wurtzite AlN co-doped with Sr (12.5% of cation sites) and Ge (12.5% of cation sites), stress-free, one quasi-random Al36Sr6Ge6N48 cell
functional: DFT-LDA
piezoelectrically stiffened longitudinal sound velocity along the c axis: 8.98 km/s

wurtzite AlN with Li on 8.33% of the cation sites and Ti on 16.7% of the cation sites, stress-free, one quasi-random Al36Ti8Li4N48 cell
functional: DFT-LDA
piezoelectrically stiffened longitudinal sound velocity along the c axis: 9.11 km/s